Calculated properties

Within r2SCAN meta-GGA, ZnSe [F$\bar{4}$3m, #216] (sheared along [11$\bar{2}$] on (111), cell otherwise free to relax) is found to have a minimum eigenvalue of the acoustic tensor at 49% shear strain of 4.6 GPa.